Calculated properties

Ga2TeSe in P-6m2, hexagonal, P-6m2 ordering, 5% unlike pairs by PBE+rVV10L (remark: doubtful: it includes the strain energy of another functional's geometry) => energy per atom referenced to the P-6m2-ordered phase with 30% unlike pairs -0.014 meV/atom
TaPI in P-6m2, hexagonal, P-6m2 ordering, 5% unlike pairs by DFT-LDA (remark: doubtful: it includes the strain energy of another functional's geometry) => energy per atom referenced to the P-6m2-ordered phase with 30% unlike pairs -79.44 meV/atom
NbSeTe in P-6m2, hexagonal, P-6m2 ordering, 35% unlike pairs by PBE+D3(BJ) => energy per atom referenced to the P-6m2-ordered phase with 30% unlike pairs -1.137 meV/atom